Computed values

formula; space group; method; average distance from the V site to its 3 nearest neighbors [angstrom]
monoclinic Ta3VC2; Pm, #6; DFT-r2SCAN; 2.075
TaV3CN; Cm; DFT-r2SCAN; 2.026
monoclinic Ta2WVC2; Pm, #6; DFT-r2SCAN; 2.052